v2-sregTM gives monoclinic calcium metatantalate (CaTa₂O₆) (space group C2/m) a theoretical lowest direct bandgap of 4.419 eV.
GGA-PBEsol predicts that NiZn2Cu4 (space group R3m) has an atomic volume of 11.8 Å³/atom.
r²SCAN gives Mg2In2Se3Te2 (space group P-3m1) an electron effective mass of 0.29 m₀.
r²SCAN gives trigonal HfSnS₄ (space group P3̄m1) a theoretical bandgap energy of 1.46 eV.
r²SCAN gives Ag2Sb2SeS5 (space group Cm) (at 1.5 GPa) a DOS near E_F (about ±0.2 eV) of 0.478 states/eV per atom.
SevenNet-l3i5 (machine-learned potential) gives orthorhombic MnSnSb₂O₈ (space group Cmmm) (remark: not the ground state) an atomic volume of 12.4 Å³/atom.
GGA-PBEsol gives Ca3Sc4O9 (space group R3) (remark: doubtful) a directionally averaged hole effective mass (harmonic mean) of 1.269 m₀.
HSE gives cubic potassium niobium oxide (external pressure of 8 GPa) a theoretical lowest direct bandgap of 3.655 eV.
GGA-PBEsol gives Sr2AlNbO6 (space group Fm-3m) (+3% biaxial strain in the (001) plane, other dimensions held) a strain energy per atom of 25.05 meV/atom and an average in-plane normal stress (+ tensile, − compressive) of 10.66 GPa.
r²SCAN+rVV10 gives cubic carbon diselenide (CSe₂) (space group Pa3̄) a theoretical bandgap energy of 2.61 eV.
r²SCAN+D3(BJ)-ATM gives hexagonal trititanium aluminide (Ti₃Al) (space group P6₃/mmc) a ΔH_f of -0.31 eV per atom. As measured, it has a formation enthalpy of -23.5 kcal/mol (298 K).
PBEsol+DMFT gives hexagonal Ti₂HfC (space group P6₃/mmc) a largest persistent d-electron local moment in the paramagnet of 0.021 μ_B, a maximum short-time (τ = 0) d-shell moment of 1.552 μ_B and a quasiparticle mass renormalisation of 1.082.